First-principles data

the reaction MoOCl4* → MoOCl3* + Cl* on Mo(110) precovered with 23.2 B per nm², 1.12 nm² cell
functional: r2SCAN+rVV10//rev-vdW-DF2
remark: the same calculation in rev-vdW-DF2 missed its lab check on clean surfaces' barriers; it binds differently on the clean surface; the clean surface's value is doubtful
difference in gas-referenced transition-state energy between the covered and clean surfaces (covered − clean): 4.67 eV

the reaction Ru(PF3)* → Ru* + PF3* on Ru(0001) precovered with 5.9 P per nm², 1.02 nm² cell
functional: rev-vdW-DF2
remark: this method missed its lab check on clean surfaces' barriers; the surface itself rearranges; the barrier may be too low, as DFT didn't follow the whole path; the clean surface's value is doubtful
difference in gas-referenced transition-state energy between the covered and clean surfaces (covered − clean): 0.16 eV